We ran SevenNet-0+D3(BJ) (machine-learned potential) on As substituting for S in 2H-SnS2 (space group P-3m1) (1 in 18) and found that its substitution energy is 1.14 eV.

We ran PBEsol on the point defect Ga(Sn) in Cu3Au-type SnPt3 (1 in 8) and found that its substitution energy is -0.26 eV.

When the point defect Se(O) (site 5 of 6) in bismuth titanium oxide (Bi2Ti4O11) (space group P-1, #2) (1 in 22) is calculated with MACE-MPA-0+D3(BJ) (machine-learned potential), the substitution energy is 5.31 eV.

When the point defect S(O) (site 7 of 9) in α-W2La2O9 (1 in 18) is calculated with HSE06, the substitution energy is 3.72 eV.

We ran PET-OMAD-S (machine-learned potential) on P substituting for C (site 1 of 3) in Si4C3Ge (space group Pmn21) (1 in 12) and found that its substitution energy is 1.23 eV.

We ran SCAN on Ir substituting for Rh (next to 1 P) in Rh2Ni2AsP (space group P4mm) (1 in 8) (remark: doubtful: it includes the strain energy of another functional's geometry) and found that its substitution energy is 1.04 eV.

We ran HSE06 on the point defect Pb(Al) in intermetallic BaZn3Al4 (space group P4/mmm, #123) (1 in 16) and found that its substitution energy is 0.25 eV.

We ran r²SCAN+SOC on the point defect In(Bi) (9-fold site) in barium bismuth oxide (Ba10Bi4O3) (space group I4/mmm, #139) (1 in 8) (remark: doubtful: it includes the strain energy of another functional's geometry) and found that its substitution energy is 1.38 eV.

We ran LDA on Ca substituting for K in KSrSb (space group P63/mmc) (1 in 16) (remark: doubtful) and found that its substitution energy is 0.40 eV.

We ran HSE06 on the point defect Zn(Ir) in A15 IrV3 (1 in 8) (remark: doubtful: it includes the strain energy of another functional's geometry) and found that its substitution energy is 2.93 eV.

We ran r²SCAN on the point defect Ge(Sb) in Ca3LiSbO6 (space group R-3c, #167) (1 in 4) and found that its substitution energy is 1.35 eV.

We ran PBEsol on the point defect As(Sb) in nickel tin antimonide (Ni2SnSb) (space group Pmmn, #59) (1 in 8) and found that its substitution energy is 0.09 eV.